crystal, system, theory, remark, reaction energy (each species adsorbed separately) [eV]
splitting of adsorbed H2 into 2 adsorbed hydrogen atoms on the ruthenium (0001) surface carrying 2.9 CH2CHCH2 species per square nanometer, slab cell with a surface area of 1.02 nm², optB88-vdW//rev-vdW-DF2, not checked against measurements, -0.66
reaction Rh(EtCp)(cod)* → Rh(EtCp)* + cod* on Rh(211), "cod: 1,5-cyclooctadiene", r2SCAN+rVV10//rev-vdW-DF2, "this method puts whole depositions too far uphill; an adsorbate's ring lies on the surface, and has nearly left its metal; the slab's lower magnetic state isn't used", -1.70